As measured, MgSe (zincblende, F-43m) at ambient pressure has a band gap of 4.0 eV. We ran r2SCAN on B1 magnesium selenide (pressure: 1.5 GPa) and found that its computed smallest direct gap is 3.604 eV.